First-principles data

Crystal & Case & Functional & Remark & Quadrupole coupling C_Q of ⁶⁷Zn [MHz] \\
\hline
amorphous InGaZnO$_{4}$ (a-InGaZnO$_{4}$) & Zn atom (bonded to 5 O; to 4 O without the defect; 3.70 Å from the defect) at interstitial H (charge -1; as H on metal; nearest metals In at 1.9 Å, Zn at 2.1 Å, Ga at 2.1 Å, Zn at 2.3 Å and In at 3.1 Å) & LAK on r2SCAN geometries & such values missed their lab check; a learned potential made the glass; usually not the lowest form at this charge & -23.5 \\